a-InGaZnO4 at a low density of 5.24 g/cm³, O atom (neighbours Zn at 1.93 Å (which has 4 O), In at 2.01 Å (3 O), In at 2.12 Å (5 O); 2.68 Å from the defect) at an O vacancy (charge +1; the missing O was bonded to 3 In and 1 Zn; nearest metals In at 1.6 Å, In at 2.0 Å, In at 2.8 Å, Zn at 2.8 Å and Zn at 3.3 Å) | HSE06 on r2SCAN geometries (remark: a learned potential made the glass; this form is never the stable one in HSE06) | s contribution to the local spin moment in the PAW sphere: 0.005 electrons | α minus β p-electron population in the atom's PAW sphere: 0.089 electrons